DFT results

formula  symmetry  case  functional  d_min(Sb–Zn), q = +2 [angstrom]  Δr(Sb) from the lattice site, q = +2 [angstrom]  d_min(Sb–Zn), q = +1 [angstrom]  Δr(Sb) from the lattice site, q = +1 [angstrom]  d_min(Sb–Zn), q = 0 [angstrom]  Δr(Sb) from the lattice site, q = 0 [angstrom]
MgZn7Se8  F-43m  Sb on Se's site, an ordered alloy, on the 16e site with 4 Zn neighbours at a mean 2.47 Å  HSE06  2.62  0.75  2.58  0.07  2.56  0.07